Calculated properties

Within rev-vdW-DF2//r2SCAN+rVV10, the etch step (*Ge)SiCl3 → *GeCl + SiCl2(g) (SiCl2 leaving; once the site has reacted with 2 HCl) on dimerized Si0.5Ge0.5(100)-(2×1) with all dimer atoms singly capped by chlorine (Si site with initial bond lengths Si–Cl 2.03, 2.03, 2.04 Å and Si–Ge 2.43 Å, 2.03 and 2.43 Å bonds cleaved, 1.22 nm² cell) (remark: r2SCAN+rVV10 missed its lab check on desorption; includes the strain of a crowded layer; may include the relief of strain in an etched pit; one random arrangement of the alloy) is found to have a reaction energy (to the separated products) of 1.64 eV and a desorption energy of the gaseous product of 0.40 eV.
Within r2SCAN+rVV10//rev-vdW-DF2, F atom transfer from adsorbed AlClF to the Al-terminated RuAl(100) surface, leaving AlCl* (remark: this method puts whole depositions too far uphill) is found to have a reaction energy (each species adsorbed separately) of 0.56 eV.
H2(a) → 2 H(a) over Mo(110) predosed with F to 7.1 atoms/nm² (periodic surface cell of 1.12 square nanometres) was studied in optB88-vdW//rev-vdW-DF2 (remark: not checked against measurements; the layer rearranges into a higher form than its reference, and a lower one may exist), where its reaction energy (each species adsorbed separately) equals -0.76 eV.
the decomposition of chemisorbed or physisorbed SiCl3 to surface-bound SiCl2 and Cl on Co/Si-terminated CoSi2(110) was studied in optB88-vdW//rev-vdW-DF2 (remark: not checked against measurements), where its reaction energy (each species adsorbed separately) equals 0.00 eV.
Within RPBE//rev-vdW-DF2, the reaction CuO(dmap)* → Cu(dmap)* + O* on Cu(111) (dmap: 1-dimethylamino-2-propoxide) (remark: this method puts whole depositions too far uphill) is found to have a reaction energy (each species adsorbed separately) of 0.10 eV.
Within RPBE//r2SCAN+rVV10, the reaction H* + Cl* → HCl(g) (recombinative desorption) at the two atoms of one dimer (Ge-H and Sn-Cl) on otherwise clean Ge(001)-2×1 (2.56 nm² cell) (remark: not checked against measurements; the reference surface relaxed to a lower form) is found to have a reaction energy (to the separated products) of 1.14 eV, a reaction energy (to the adsorbed products, before desorption) of 1.24 eV and a desorption energy of the gaseous product of -0.10 eV.
Within RPBE//rev-vdW-DF2, the Langmuir–Hinshelwood reaction between Al(CH3CH(CH2)CH3)3* and NiCl2* yielding Al(CH3CH(CH2)CH3)3Cl* and NiCl* on the Al/Ni-terminated NiAl(110) slab (remark: this method puts whole depositions too far uphill) is found to have a reaction energy (each species adsorbed separately) of 0.18 eV.
Within rev-vdW-DF2, H2* + O* → OH* + H* on Ru(0001) (11.8 O/nm² precoverage) (periodic surface cell of 1.02 square nanometres) (remark: not checked against measurements; a stray imaginary mode, so a lower structure may lie near) is found to have a reaction energy (each species adsorbed separately) of -0.60 eV.
*CCH2CHC → *CCHCHC + *H over Ir(111) was studied in rev-vdW-DF2 (remark: not checked against measurements), where its reaction energy (each species adsorbed separately) equals -0.14 eV.
H atom transfer from adsorbed CH2 to the Si-terminated Mo3Si(110) surface, leaving CH* was studied in rev-vdW-DF2 (remark: not checked against measurements), where its reaction energy (each species adsorbed separately) equals 0.31 eV.
The etch step (*Ge)(*Si)(*SiH)SiH + HCl(g) → (*Ge)(*SiH)SiHCl + *SiH (HCl breaking the Si-Si back bond; Ge in place of one of the site's Si neighbours) on (2×1) Si(100) with H on every dimer atom, one each (in-plane supercell area: 1.18 nm2) was studied in r2SCAN+rVV10 (remark: not checked against measurements; other bonds change too), where its reaction energy (from the separated reactants to the product) equals -0.25 eV.
The reaction H* + H* → H2(g) (recombinative desorption) at neighbouring atoms of two dimers in one row (Ge-H and Ge-H) on otherwise clean 2×1-reconstructed Ge(001) under an in-plane strain of +1.5% (2.64 nm² simulation cell) was studied in RPBE//r2SCAN+rVV10 (remark: not checked against measurements), where its reaction energy (to the separated products) equals 0.50 eV, its reaction energy (to the adsorbed products, before desorption) equals 0.52 eV and its desorption energy of the gaseous product equals -0.02 eV.
Within optB88-vdW//r2SCAN+rVV10, the reaction Zr(NMe2)4 → Zr(NMe2)3* + NMe2* (Zr(NMe2)4 = tetrakis(dimethylamido)zirconium) at a full inhibitor layer of acetylacetone (enol) (bound by Hacac → C5H7O2* + ½ H2; 2.7 per nm²) on clean tungsten (110) surface (1.48 nm² periodic slab model) (remark: not checked against measurements; the inhibitors move aside, over an unknown barrier) is found to have a reaction energy (from the separated reactants to the adsorbed products) of 1.23 eV.
the reaction CH2NC* → CH2* + CN* on Ni/Si-terminated NiSi(010) (axes b < a < c) was studied in rev-vdW-DF2 (remark: not checked against measurements), where its reaction energy (each species adsorbed separately) equals -0.43 eV.
Within rev-vdW-DF2 on r2SCAN+rVV10 geometries, the reaction Si-O + H2O → Si-OH + H-O of one molecule with one Si-O bond in a-SiO2 (min. found across such bonds) (remark: the same calculation in r2SCAN+rVV10 missed its lab check on reaction energies; a learned potential made the glass) is found to have a reaction energy (from the free gas and the empty glass, negative if favourable) of -0.68 eV.
the reaction Ta((CH3)3CN)(N(CH3)2)2(NH3)* → Ta((CH3)3CN)(N(CH3)2)2* + NH3* on N-terminated ε-TaN(10-11) was studied in r2SCAN+rVV10//rev-vdW-DF2 (remark: this method puts whole depositions too far uphill), where its reaction energy (each species adsorbed separately) equals -1.44 eV.
Cl loss from SiCl3N(CH3)2* to give SiCl2N(CH3)2* and Cl* on Si-terminated C49-TiSi2(021) (a axis shortest, b axis longest) was studied in rev-vdW-DF2 (remark: not checked against measurements), where its reaction energy (each species adsorbed separately) equals -1.07 eV.
Within RPBE//rev-vdW-DF2, PH2* → PH* + H* on the Si-terminated tetragonal MoSi2(112) surface (remark: not checked against measurements) is found to have a reaction energy (each species adsorbed separately) of -0.30 eV.
the elementary step *WBr → *W + *Br on the Si-terminated tetragonal WSi2(112) surface was studied in RPBE//rev-vdW-DF2 (remark: this method puts whole depositions too far uphill), where its reaction energy (each species adsorbed separately) equals 1.03 eV.
Within optB88-vdW//rev-vdW-DF2, SiClCH2CHCH2(ads) → SiCH2CHCH2(ads) + Cl(ads) on Si-terminated IrSi(011) (axes b < a < c) (remark: not checked against measurements) is found to have a reaction energy (each species adsorbed separately) of -0.12 eV.
The reaction Zr(NMe2)4 → ZrC8H24N4(H)* (in which the surface's O-H bond parts, with what it took from the surface in brackets; Zr(NMe2)4 = tetrakis(dimethylamido)zirconium) on amorphous HfO2 with 6.7 OH per nm² (1.19 nm² cell) was studied in rev-vdW-DF2//r2SCAN+rVV10 (remark: not checked against measurements; one patch of a glass that a learned potential made), where its reaction energy (from the separated reactants to the adsorbed products) equals -2.48 eV.
the surface reaction MoO(HCl)NCl2(ads) → MoONCl2(ads) + HCl(ads) on Mo/N-terminated β-Mo2N(001) was studied in rev-vdW-DF2 (remark: this method puts whole depositions too far uphill), where its reaction energy (each species adsorbed separately) equals -0.28 eV.
Within HSE06-D3(BJ)//r2SCAN+rVV10, the reaction C2H3O2* + H2O → AcOH + OH* at a full inhibitor layer of acetic acid (bound by AcOH + OH* → C2H3O2* + H2O; 5.4 per nm²) on amorphous Al2O3 with 7.2 OH per nm² (1.11 nm² cell) (remark: r2SCAN+rVV10 missed its lab check on layers' densities and losses; one patch of a glass that a learned potential made; the slab has a lower form) is found to have a reaction energy (from the separated reactants to the adsorbed products) of 0.46 eV, a reaction energy (from the separated reactants to the separated products) of 1.15 eV and a desorption energy of the gaseous product of 0.68 eV.
RhCl(CO)2* → RhCl(CO)* + CO* on Rh(111) precovered with 3.0 Cl atoms/nm² (periodic surface cell of 1.01 square nanometres) was studied in RPBE//rev-vdW-DF2 (remark: this method puts whole depositions too far uphill), where its reaction energy (each species adsorbed separately) equals -0.55 eV.